DFT results

## Y3Sc4N7 (space group R-3m), neutral Y-on-Sc antisite (site 1 of 2), 42-atom cell, from the pure elements
MACE-MPA-0+D3(BJ) (machine-learned potential) results
defect formation energy: 0.6 eV

## tetragonal BaSr2Lu2O5Te (space group I4mm)
BEEF-vdW results
energy of mixing from Sr3Lu2O5Te and Ba3Lu2O5Te in the P4/mmm structure: -6.279 meV/atom

## monoclinic InMnF3 (space group C2/m), (100) face, d_slab = 16.2 Å
r2SCAN results
remark: not the ground state
electron affinity: 2.7 eV

## tetragonal ordered Hf0.25Zr0.25Ti0.5N (space group P4mm)
PET-MAD-S 1.6 (machine-learned potential) results
lowest optical phonon at the zone centre (negative if imaginary): 109.1 cm⁻¹

## tetragonal V5Se4 (space group I4/m), zirconium replacing vanadium (Zr_{V}) (12-fold site), 1 out of 15
HSE06 results
substitution energy: 0.3 eV

## tetragonal Ba2CaPd3Bi4 (space group P-4m2), neutral missing barium atom (VBa), supercell size: 30 atoms
r2SCAN results
density of states within about 0.4 eV of the Fermi level: 0.495 states/eV per atom

## Mo2GaC MAX phase, platinum replacing molybdenum (PtMo), 1 out of 16
r2SCAN results
substitution energy: 0.8 eV

## orthorhombic iron monoboride (FeB) (space group Pnma), (001) face, d_slab = 5.9 Å
PBEsol results
calculated band gap: 0.0 eV
experiment: bulk FeB (Pnma): band gap 0 eV (a metal, no gap)